At the DFT-HSE06 level, Ca on Al's site next to a vacancy of Al in α-Al2O3 (R-3c) (in its lowest form at each charge) (remark: not checked against measurements) shows a transition level ε(2-/3-) measured from the VBM of 2.42 eV, a shift per unit pressure of the (-2/-3) defect level measured from the valence band edge, E_T − E_V of 11 meV/GPa and a rate of change with pressure of E_C − E_T for the (-2/-3) level of 40 meV/GPa.